Calculated properties

crystal, system, method, remark, result
amorphous In-Ga-O with In:Ga = 1:2, "Ga atom (bonded to 4 O; 3.81 Å from the defect) at an O vacancy holding one H (charge -1; as H on metal; the missing O was bonded to 1 In and 3 Ga; nearest metals Ga at 1.4 Å, Ga at 2.0 Å, Ga at 2.3 Å, In at 3.1 Å and Ga at 3.3 Å)", r2SCAN meta-GGA, "such values missed their lab check; a learned potential made the glass; metals trap two of the electrons, and in HSE06 such forms are almost never as stable as charge +1", ⁷¹Ga quadrupolar coupling constant C_Q 16.9 MHz; η_Q 0.60
amorphous In-Ga-Zn oxide (In:Ga:Zn = 4:1:1), "Ga atom (bonded to 4 O; 3.31 Å from the defect) at interstitial H (charge +1; as a hydroxyl; nearest metals In at 2.7 Å, Zn at 2.7 Å, Zn at 2.8 Å, In at 2.8 Å and In at 2.9 Å)", HSE06 on r2SCAN geometries, such values missed their lab check; a learned potential made the glass, ⁷¹Ga quadrupolar coupling constant C_Q 11.3 MHz
amorphous Ga-Zn-O with Ga:Zn = 2:1, "Ga atom (bonded to 4 O at 1.84 to 1.89 Å) (the lower in coupling of 2 such), melt-quench model no. 5, without defects", LAK on r2SCAN geometries, such values missed their lab check; a learned potential made the glass, ⁷¹Ga quadrupolar coupling constant C_Q -16.5 MHz
amorphous 1:3:6 indium-gallium-zinc oxide, "Ga atom (bonded to 4 O at 1.82 to 1.87 Å) (the lower in coupling of 2 such), melt-quench model no. 8, without defects", r2SCAN with semicore states, such values missed their lab check; a learned potential made the glass, ⁷¹Ga quadrupolar coupling constant C_Q 11.3 MHz
Ga2O3 in the amorphous state, "Ga atom (bonded to 4 O at 1.80 to 1.89 Å) (the lower in coupling of 2 such), melt-quench model no. 7, without defects", r2SCAN with semicore states, such values missed their lab check; a learned potential made the glass, ⁷¹Ga quadrupolar coupling constant C_Q -18.8 MHz
amorphous Ga-Zn-O with Ga:Zn = 1:2, "Ga atom (bonded to 4 O; 2.10 Å from the defect) at an O vacancy (charge +2; the missing O was bonded to 1 Ga and 3 Zn; nearest metals Ga at 2.1 Å, Zn at 2.3 Å, Zn at 2.4 Å, Zn at 2.5 Å and Zn at 3.2 Å)", LAK on r2SCAN geometries, such values missed their lab check; a learned potential made the glass, ⁷¹Ga quadrupolar coupling constant C_Q 29.4 MHz
amorphous 2:3:1 indium-gallium-zinc oxide, "Ga atom (bonded to 5 O; 3.95 Å from the defect) (the lower in coupling of 2 such) at an O vacancy holding one H (charge +1; as H on metal; the missing O was bonded to 1 In, 1 Ga and 1 Zn; nearest metals In at 1.7 Å, Zn at 2.1 Å, Ga at 2.4 Å, In at 3.2 Å and In at 3.4 Å)", LAK on r2SCAN geometries, such values missed their lab check; a learned potential made the glass; includes a lasting rearrangement of the glass, ⁷¹Ga quadrupolar coupling constant C_Q -20.5 MHz
amorphous In-Ga oxide (In:Ga = 1:1), "Ga atom (bonded to 4 O; to 5 O without the defect; 2.42 Å from the defect) at an O vacancy holding two H (charge 0; as two H on metals; the missing O was bonded to 3 Ga; nearest metals Ga at 1.6 Å, Ga at 2.1 Å, Ga at 2.4 Å, In at 3.3 Å and Ga at 3.4 Å)", HSE06 on r2SCAN geometries, such values missed their lab check; a learned potential made the glass; includes a lasting rearrangement of the glass, ⁷¹Ga quadrupolar coupling constant C_Q 18.8 MHz
amorphous Ga-Zn oxide (Ga:Zn = 1:1), "Ga atom (bonded to 4 O; 3.84 Å from the defect) at an O vacancy holding one H (charge +1; as H on metal; the missing O was bonded to 1 Ga and 2 Zn; nearest metals Ga at 1.7 Å, Zn at 2.0 Å, Zn at 2.2 Å, Zn at 2.9 Å and Zn at 3.8 Å)", HSE06 on r2SCAN geometries, such values missed their lab check; a learned potential made the glass, ⁷¹Ga quadrupolar coupling constant C_Q -14.6 MHz
amorphous In-Ga-Zn oxide (In:Ga:Zn = 1:4:1), "Ga atom (bonded to 4 O; to 5 O without the defect; 2.32 Å from the defect) at an O vacancy (charge +2; the missing O was bonded to 2 Ga and 1 Zn; nearest metals Ga at 2.0 Å, Ga at 2.3 Å, Ga at 2.6 Å, Zn at 2.7 Å and In at 3.4 Å)", HSE06 on r2SCAN geometries, such values missed their lab check; a learned potential made the glass; includes a lasting rearrangement of the glass, ⁷¹Ga quadrupolar coupling constant C_Q 18.3 MHz
amorphous Ga-Zn-O with Ga:Zn = 5:1, "Ga atom (bonded to 4 O; 3.93 Å from the defect) at interstitial H (charge -1; as H on metal; nearest metals Zn at 1.6 Å, Ga at 1.8 Å, Ga at 2.7 Å, Ga at 2.8 Å and Ga at 2.8 Å)", LAK on r2SCAN geometries, such values missed their lab check; a learned potential made the glass; usually not the lowest form at this charge, ⁷¹Ga quadrupolar coupling constant C_Q -22.9 MHz
amorphous In-Ga-O with In:Ga = 2:1, "Ga atom (bonded to 4 O; 3.94 Å from the defect) at an O vacancy (charge +2; the missing O was bonded to 4 In; nearest metals In at 1.8 Å, In at 2.3 Å, In at 2.5 Å, In at 2.8 Å and Ga at 3.5 Å)", LAK on r2SCAN geometries, such values missed their lab check; a learned potential made the glass; includes a lasting rearrangement of the glass, ⁷¹Ga quadrupolar coupling constant C_Q 22.7 MHz
amorphous 3:1:1 indium-gallium-zinc oxide, "Ga atom (bonded to 5 O; 3.67 Å from the defect) at interstitial H (charge -1; as H on metal; nearest metals In at 1.8 Å, In at 2.3 Å, In at 2.7 Å, In at 3.0 Å and Ga at 3.2 Å)", LAK on r2SCAN geometries, such values missed their lab check; a learned potential made the glass; usually not the lowest form at this charge, ⁷¹Ga quadrupolar coupling constant C_Q 6.7 MHz
amorphous In-Ga-Zn oxide (In:Ga:Zn = 3:2:1), "Ga atom (bonded to 4 O at 1.83 to 1.89 Å), defect-free, quenched sample 3", LAK on r2SCAN geometries, such values missed their lab check; a learned potential made the glass, ⁷¹Ga quadrupolar coupling constant C_Q -16.9 MHz
amorphous In-Ga oxide (In:Ga = 1:5), "Ga atom (with a share of the trapped electrons; neighbours O at 1.86, 1.90 and 1.99 Å; nearest metal Ga at 2.41 Å; 3.02 Å from the defect) at interstitial H (charge -1; as a hydroxyl; nearest metals Ga at 2.6 Å, Ga at 2.7 Å, Ga at 2.8 Å, Ga at 2.9 Å and Ga at 3.0 Å)", r2SCAN meta-GGA, "such values missed their lab check; a learned potential made the glass; metals trap two of the electrons, and in HSE06 such forms are almost never as stable as charge +1; includes a lasting rearrangement of the glass", ⁷¹Ga quadrupolar coupling constant C_Q -25.8 MHz; η_Q 0.81
amorphous 1:3:2 indium-gallium-zinc oxide, "Ga atom (bonded to 4 O; 3.71 Å from the defect) at an O vacancy (charge 0; the missing O was bonded to 2 In and 2 Zn; nearest metals Zn at 1.4 Å, In at 1.8 Å, Zn at 2.3 Å, In at 3.1 Å and Zn at 3.2 Å)", r2SCAN meta-GGA, such values missed their lab check; a learned potential made the glass, ⁷¹Ga quadrupolar coupling constant C_Q 5.7 MHz; η_Q 0.67
amorphous 2:1:2 indium-gallium-zinc oxide, "Ga atom (bonded to 5 O at 1.82 to 2.22 Å), melt-quench model no. 6, without defects", r2SCAN with semicore states, such values missed their lab check; a learned potential made the glass, ⁷¹Ga quadrupolar coupling constant C_Q 37.6 MHz
amorphous 1:2:1 indium-gallium-zinc oxide, "Ga atom (bonded to 4 O; to 5 O without the defect; 2.28 Å from the defect) at an O vacancy (charge 0; the missing O was bonded to 2 Ga and 1 Zn; nearest metals Zn at 1.6 Å, Ga at 1.7 Å, Ga at 2.3 Å, Ga at 2.8 Å and Zn at 3.7 Å)", LAK on r2SCAN geometries, such values missed their lab check; a learned potential made the glass, ⁷¹Ga quadrupolar coupling constant C_Q 22.0 MHz
amorphous 1:1:2 indium-gallium-zinc oxide, "Ga atom (bonded to 4 O; 3.59 Å from the defect) at interstitial H (charge -1; as H on metal; nearest metals Zn at 1.7 Å, In at 2.0 Å, In at 2.8 Å, Zn at 3.1 Å and Ga at 3.4 Å)", r2SCAN meta-GGA, such values missed their lab check; a learned potential made the glass; usually not the lowest form at this charge, ⁷¹Ga quadrupolar coupling constant C_Q -17.8 MHz; η_Q 0.58
amorphous 3:1:2 indium-gallium-zinc oxide, "Ga atom (bonded to 4 O; 3.54 Å from the defect) at an O vacancy holding two H (charge +2; as one H on metal and a hydroxyl; the missing O was bonded to 4 In; nearest metals In at 2.1 Å, In at 2.3 Å, In at 2.3 Å, In at 2.6 Å and Ga at 3.5 Å)", LAK on r2SCAN geometries, such values missed their lab check; a learned potential made the glass, ⁷¹Ga quadrupolar coupling constant C_Q 24.1 MHz
amorphous 2:1:3 indium-gallium-zinc oxide, "Ga atom (bonded to 4 O at 1.82 to 1.90 Å) (the higher in coupling of 2 such), melt-quench model no. 7, without defects", r2SCAN with semicore states, such values missed their lab check; a learned potential made the glass, ⁷¹Ga quadrupolar coupling constant C_Q 21.3 MHz
low-density amorphous InGaZnO4 (4.75 g/cm³), "Ga atom (neighbours O at 1.82, 1.87, 2.04 and 2.12 Å; H at 1.69 Å; nearest metal Zn at 2.72 Å; 1.67 Å from the defect) at an O vacancy holding one H (charge +1; as H on metal; the missing O was bonded to 2 In and 1 Ga; nearest metals Ga at 1.7 Å, In at 2.2 Å, In at 2.3 Å, Ga at 3.0 Å and Zn at 3.1 Å)", r2SCAN meta-GGA, such values missed their lab check; a learned potential made the glass, ⁷¹Ga quadrupolar coupling constant C_Q 16.3 MHz; η_Q 0.49